Simulation summary

ordered WS₀.₇₅Te₁.₂₅ (Cm) by PET-OMat-S (machine-learned potential) (remark: doubtful: it includes the strain energy of another functional's geometry) -> ΔE_f -0.32 eV atom⁻¹
ordered Cs₀.₅Rb₁.₅NiBi₂ (Amm2) by DFT-r2SCAN -> ΔE_f -0.31 eV atom⁻¹
rock-salt InAs (Fm-3m) by DFT-PBEsol -> ΔE_f -0.06 eV atom⁻¹; vs experiment: InAs (ZnS type, F-43m): formation enthalpy -0.299 eV/atom (298 K)
CuPt₂SrSi₂ (P3̄m1) by DFT-HSE06 (remark: doubtful: it includes the strain energy of another functional's geometry) -> ΔE_f -0.82 eV atom⁻¹
ZnPtRhTi (I4̄m2) by DFT-HSE06 -> ΔE_f -0.99 eV atom⁻¹
InNb₄C₂P (P6̄m2) by DFT-HSE06 (remark: doubtful: it includes the strain energy of another functional's geometry) -> ΔE_f -0.78 eV atom⁻¹
BiCu₂Sr₂Sb (C2/m) by GAM (remark: doubtful: it includes the strain energy of another functional's geometry) -> ΔE_f -0.25 eV atom⁻¹
Mo₃Ti₄ (R3̄m) by SevenNet-l3i5 (machine-learned potential) -> ΔE_f -0.16 eV atom⁻¹
Y2Ni2Ga (Immm) by DFT-HSE06 (remark: doubtful: it includes the strain energy of another functional's geometry) -> ΔE_f -0.60 eV atom⁻¹
Ge4P5N3 (R3) by WC (remark: doubtful: it includes the strain energy of another functional's geometry) -> ΔE_f 0.19 eV atom⁻¹
SrPbGe (Pnma) by DFT-HSE06 (remark: doubtful: it includes the strain energy of another functional's geometry) -> ΔE_f -0.36 eV atom⁻¹
SnMg₆O₈ (Fm3̄m) by DFT (LDA) (remark: doubtful: it includes the strain energy of another functional's geometry) -> ΔE_f -2.79 eV atom⁻¹
AlGaZn₂Ca (Imm2) by mBEEF (remark: doubtful: it includes the strain energy of another functional's geometry) -> ΔE_f -0.36 eV atom⁻¹
Al₃Ag₃Co₂ (Cm) by DFT-PBEsol -> ΔE_f -0.09 eV atom⁻¹
Ir₂Mo (Cmcm) by PET-OMat-S (machine-learned potential) -> ΔE_f -0.35 eV atom⁻¹
Bi3InS6 (P21/m) by DFT (LDA) (remark: doubtful: it includes the strain energy of another functional's geometry) -> ΔE_f -0.56 eV atom⁻¹
Li₂AgNaRb₄Te₄ (I4̄2m) by DFT (LDA) -> ΔE_f -0.95 eV atom⁻¹
Cu₂PdY₃ (P4/mmm) by PET-OMat-S (machine-learned potential) -> ΔE_f -0.46 eV atom⁻¹
AuInAs₂ (C2/m) by optB86b-vdW (remark: doubtful: it includes the strain energy of another functional's geometry) -> ΔE_f -0.11 eV atom⁻¹
TiGeTe6 (C2/m) by rVV10 -> ΔE_f -0.25 eV atom⁻¹
BiScSr₂O₆ (R3̄) by SCAN+rVV10 (remark: doubtful: it includes the strain energy of another functional's geometry) -> ΔE_f -2.73 eV atom⁻¹
Sn₂TaTi₃ (P3̄m1) by rVV10 (remark: doubtful: it includes the strain energy of another functional's geometry) -> ΔE_f -0.21 eV atom⁻¹
SnZnPSb (Cc) by DFT-PBEsol -> ΔE_f -0.08 eV atom⁻¹
Mg₂SrAs₂ (P3̄m1) by MACE-MPA-0 (machine-learned potential) -> ΔE_f -0.97 eV atom⁻¹